r²SCAN+SOC predicts that K2CdTe2 in Ibam has a mean atomic volume of 39 Å³ per atom.

mBEEF predicts that GaTl2La3 in #164 has an electronic density of states near the Fermi level (within about 0.2 eV) of 0.727 states/eV per atom.

GGA-PBEsol predicts that GaZnZr in #216 (fixed ZrCuGa cell) has an electrical resistivity at 300 K of 58 μΩ cm.

PET-OMAD-S (machine-learned potential) gives AlIn3NSb3 in #38 (under +1.5% shear between [010] and [001]) a strain energy of 0.346 meV/atom and a shear stress σs of 0.300 GPa.